Calculated properties

formula & case & method & remark & result \\
\hline
amorphous HfO2 with 6.7 F per nm² & reaction HfCp(NMe2)3 → Hf(C5H5)(NMe2)2* + NMe2* (HfCp(NMe2)3 = (cyclopentadienyl)tris(dimethylamido)hafnium), 1.19 nm² cell, gas at 10 Pa & transition-state theory on r2SCAN+rVV10 & this method missed its lab check on sticking probabilities; a higher saddle may lie on the way; no saddle was found; one patch of a glass that a learned potential made; the product can fall back, so it assumes a further step that takes 1 s; the slab has a lower form & base-10 logarithm of the per-site net rate in s⁻¹ at 150 °C, assuming no competing reactions 4.1; base-10 logarithm of the per-site net rate in s⁻¹ at 250 °C, assuming no competing reactions 4.1; base-10 logarithm of the per-site net rate in s⁻¹ at 350 °C, assuming no competing reactions 2.2; base-10 logarithm of the per-site net rate in s⁻¹ at 450 °C, assuming no competing reactions -0.4 \\
clean (100) surface of TiN & reaction [C7H8N]* + MoCl5 → Cl* + [C7H8N]MoCl4* at a full inhibitor layer of p-toluidine (bound by toluidine → C7H8N* + ½ H2; 5.6 per nm²), less one molecule per cell,, supercell area of 1.78 nm² & rev-vdW-DF2//r2SCAN+rVV10 & not checked against measurements; in the adsorbed product the ligand only bridges to the surface & ΔE$_{rxn}$ (separated reactants → adsorbed products) -0.41 eV \\
clean W(110) & reaction [C2H5S]* + Hf(NMe2)4 → NMe2* + [C2H5S]Hf(NMe2)3 (Hf(NMe2)4 = tetrakis(dimethylamido)hafnium) at a full inhibitor layer of diethyl disulfide (bound by Et2S2 → 2 C2H5S*; 2.7 per nm²), less one molecule per cell,, supercell area of 1.48 nm² & r2SCAN+rVV10 & an unconfirmed saddle & Bader charge on the reacting W atom in the transition state 0.38 e; Bader charge on the reacting S atom in the transition state -0.68 e; Bader charge on the reacting Hf atom in the transition state 2.36 e; Bader charge on the reacting N atom in the transition state -1.19 e \\